First-principles data

Formula; Symmetry; Theory; Result
Pd2Bi2Te; Cmc2_1; DFT-r2SCAN; "average Bader volume per Pd atom 19.0 Å^3; average Bader volume per Bi atom 26.3 Å^3; average Bader volume per Te atom 28.6 Å^3"
Mg2Ga5; I4/mmm; DFT-r2SCAN; "absorption cross section per particle volume (C_abs/V) for a small sphere immersed in water, 400 to 700 nm 6.6 μm²/μm³; absorption cross section per particle volume (C_abs/V) for a small sphere immersed in water, 700 to 1350 nm 2.8 μm²/μm³"
ScZrIrPd; F-43m; DFT-r2SCAN; "average Bader charge of Sc 1.62 e; average Bader charge of Zr 1.68 e; average Bader charge of Ir -2.10 e; average Bader charge of Pd -1.19 e"
Ti6CON; P42nm; DFT-r2SCAN; "3d orbital population per Ti atom (occupied states) 2.8; occupied Ti 3d band center relative to the Fermi level -1.99 eV; 2p orbital population per C atom (occupied states) 3.4; occupied C 2p band center relative to the Fermi level -3.82 eV; 2p orbital population per O atom (occupied states) 4.9; occupied O 2p band center relative to the Fermi level -7.71 eV"
AuCr2S4; Fd-3m; DFT-r2SCAN; "absorption cross section per particle volume (C_abs/V) for a small sphere immersed in water, 400 to 700 nm 11 μm²/μm³; absorption cross section per particle volume (C_abs/V) for a small sphere immersed in water, 700 to 1350 nm 7.1 μm²/μm³"
La3NiAu3; Imm2; DFT-r2SCAN; "distance between the nearest nickel and gold atoms 2.50 Å; distance between the nearest lanthanum and nickel atoms 2.79 Å; shortest Au–Au distance 2.95 Å; distance between the nearest lanthanum and gold atoms 3.12 Å"
MgRuCuSn; F-43m; DFT-r2SCAN; calculated band-gap energy (incl. SOC) 0.00 eV
SrRu2Sb2; I4/mmm; DFT-r2SCAN; "plasma frequency 3.42 eV; root-mean-square Fermi velocity 5.77 ×10⁵ m/s; ρλ 24.9 ×10⁻¹⁶ Ω m²; minimum plasma frequency 2.99 eV; Drude plasma energy (maximum over directions) 4.16 eV; ρ × λ (best axis) 18.6 ×10⁻¹⁶ Ω m²"
V2Fe2Co2GaAl; P-4m2; DFT-r2SCAN; "shear modulus of elasticity 117 GPa; E-modulus 290 GPa; Poisson's ratio 0.23; theoretical density 7.52 g/cm^3; bulk modulus −V(∂P/∂V) 182 GPa; universal elastic anisotropy index 0.27"
Pd3Cu2Au4; C2/m; DFT-r2SCAN; avg. Im ε_inter for λ from 800 to 2500 nm 20
Y6BiSb3Te2; C2/m; r2SCAN+rVV10; "elastic modulus c11 151 GPa; elastic modulus c12 20.0 GPa; elastic modulus c13 24.5 GPa; elastic modulus c22 117 GPa; elastic modulus c23 60.8 GPa; elastic modulus c33 111 GPa"
RbLiNpBr5; C2/c; r2SCAN+rVV10; volume 35.3 Å3/atom
AgCuHgGeS4; I-4; DFT-r2SCAN; m_e* 0.10 mₑ
Cr2TaS6; C2/m; r2SCAN+rVV10; Cr spin moment magnitude (with SOC) 2.41 Bohr magnetons
ZnGa4Bi; C2/m; DFT-r2SCAN; "3d orbital population per Zn atom (occupied states) 9.9; occupied Zn 3d band center relative to the Fermi level -7.79 eV; 4s orbital population per Ga atom (occupied states) 1.2; occupied Ga 4s band center relative to the Fermi level -6.02 eV; 4p orbital population per Ga atom (occupied states) 2.1; 6s orbital population per Bi atom (occupied states) 1.8"
Mg5Au4Zn4; I4/m; DFT-r2SCAN; "N_5d(E_F) of Au in states/(eV·Au atom) 0.037; N_3d(E_F) of Zn in states/(eV·Zn atom) 0.005"